W2S3Se (space group Cm), -1% uniaxial strain along [010]
functional: MACE-MPA-0+D3(BJ) (machine-learned potential)
energy relative to the unstrained structure: 1.339 meV atom⁻¹
uniaxial stress (tension positive): -2.365 GPa

Ti6AlSiC4 (space group P-6m2), +3% biaxial strain in the (0001) plane, other dimensions held
functional: MACE-MPA-0 (machine-learned potential)
energy relative to the unstrained structure: 30.17 meV atom⁻¹
avg. in-plane stress (+ = tension): 12.00 GPa

Mg2TiGeO6 (space group No. 146), (0001) biaxial strain, ε = -1%
functional: DFT-LDA
energy relative to the unstrained structure: 2.917 meV atom⁻¹
avg. in-plane stress (+ = tension): -4.488 GPa

Ti3Co2Ni2Si5 (space group Pmm2), +2% biaxial strain in the (001) plane
functional: MACE-MPA-0 (machine-learned potential)
energy relative to the unstrained structure: 6.315 meV atom⁻¹
avg. in-plane stress (+ = tension): 3.650 GPa

MgAl2 (space group Fd-3m), +1.5% biaxial strain in the (001) plane
functional: MEAM (force field)
energy relative to the unstrained structure: 2.133 meV atom⁻¹
avg. in-plane stress (+ = tension): 1.179 GPa

YAlO3 (space group Imma), -0.75% uniaxial strain along [001]
functional: DFT (PBEsol)
energy relative to the unstrained structure: 0.691 meV atom⁻¹
uniaxial stress (tension positive): -2.757 GPa

orthorhombic zinc silicon nitride (space group No. 33), uniaxial [100] strain of -1.5%
functional: MACE-MPA-0+D3(BJ) (machine-learned potential)
energy relative to the unstrained structure: 2.119 meV atom⁻¹
uniaxial stress (tension positive): -4.330 GPa

ScPb2NbO6 (space group No. 25), sheared by +1.5% between the [010] and [001] axes
functional: SevenNet-0 (machine-learned potential)
remark: doubtful: the cells may differ in a second way, such as a distortion that only some of them made, so their differences needn't come from the stated change
energy relative to the unstrained structure: 0.379 meV atom⁻¹
tangential stress: 0.564 GPa